Formula	Case	Theory	Result
gaseous Cu(acac)(OH2)	acac: acetylacetonato	PBE0-D3(BJ)	closest Cu-O separation between the central atom and its ligands 1.844 angstrom; longest Cu-O bond length, centre to ligand 2.140 angstrom; intrinsic atomic orbital (IAO) charge of the central Cu atom 0.67 e; q(Cu) of the central atom from Bader analysis 0.68 e
gaseous Cu(acac)⁻	doublet, anion of: (acetylacetonato)copper	ωB97X-D3(BJ)	shortest Cu–O bond length (central atom to ligand) 2.105 angstrom; longest Cu(center)–O(ligand) distance 2.114 angstrom; O–Cu–O angle 90 deg
gaseous Cu(hfac)2(NHMe2)	hfac: hexafluoroacetylacetonato	PBE0-D3(BJ)	closest Cu-O separation between the central atom and its ligands 1.940 angstrom; longest Cu-O bond length, centre to ligand 2.187 angstrom; r(Cu-N) between the central atom and the ligand 2.018 angstrom; intrinsic atomic orbital (IAO) charge of the central Cu atom 1.29 e; q(Cu) of the central atom from Bader analysis 1.26 e
gaseous CuO2⁺	quintet, rearranged, cation of: copper dioxide	ωB97X-D3(BJ)	d_min(Cu–O) 2.272 angstrom; O–Cu–O angle 0 deg
gaseous [Cu(OtBu)]2	-	PBE0-D3(BJ)	closest Cu-O separation between the central atom and its ligands 1.805 angstrom; longest Cu-O bond length, centre to ligand 1.902 angstrom; intrinsic atomic orbital (IAO) charge of the central Cu atom 0.59 e; q(Cu) of the central atom from Bader analysis 0.59 e; intramolecular distance between the two central atoms 2.324 angstrom